DFT results

## SrLa5In4 in P4/mmm, (110) surface, 5.5 Å film
HSE06 results
vacuum work function: 3.01 eV

## GaSn2Bi in I-42d, (110) surface, 9.1 Å film
WC results
vacuum work function: 4.04 eV